formula	system	method	remark	result
fragmentation of adsorbed SiCl2N(CH3)2 into N(CH3)2 and SiCl2 adspecies on Si-terminated t-MoSi2(112)	-	r2SCAN+rVV10//rev-vdW-DF2	not checked against measurements	surface reaction energy ΔE, each adsorbate in its own cell 0.27 eV
AlN(0001), with NH2 on three in four of the top Al atoms and NH3 on the rest	reaction Ru(PhEt)(Et-chd) → Ru(PhEt)* + Et-chd (Ru(PhEt)(Et-chd) = (1-ethyl-1,4-cyclohexadiene)(ethylbenzene)ruthenium), 1.00 nm² cell	HSE06-D3(BJ)//r2SCAN+rVV10	not checked against measurements; the polar slab has an unscreened field; the product isn't quite the equation's	ΔE_rxn (separated reactants → separated products) 1.40 eV